With r2SCAN meta-GGA, we obtain for AgCuSSiTe3Zn (P1, no. 1) a computed band gap of 0.61 eV.

With HSE06 hybrid DFT, we obtain for As2Bi2CdHg (Pm, no. 6) a computed band gap of 0.00 eV.

Calculations on CoFe3Ni2 (P4/mmm, no. 123) with HISS (remark: doubtful: the cell isn't fully relaxed) yield a computed band gap of 0.00 eV.

Calculations on L12 CrPt3 (Pm-3m) (+0.75% biaxial strain in the (001) plane) with DFT (PBEsol) yield a computed band gap of 0.00 eV.

Calculations on Al4P3As (I-42m) (+2.4% uniaxial strain along [001]) with DFT (PBEsol) yield a computed band gap of 1.19 eV.

Calculations on delafossite AgInO2 (R-3m) (+0.8% biaxial strain in the (11-20) plane) with DFT (PBEsol) yield a computed band gap of 0.20 eV. Experimentally, unstrained AgInO2 (α, delafossite, R-3m) has a band gap of 1.9 eV.

With DFT (PBEsol), we obtain for Hf2PdRu (P4/mmm, no. 123) a computed band gap of 0.00 eV.

Calculations on Zr2Si3C4Ge (R3m) (at 6 GPa) with HISS yield a computed band gap of 0.00 eV.